* Zn2Ir2MgY in Imm2, #44: DFT-r2SCAN shear modulus G 59 GPa, elastic modulus 155 GPa
* WHfNa3O5 in C2/m, #12: r²SCAN+U shear modulus G 56 GPa, elastic modulus 142 GPa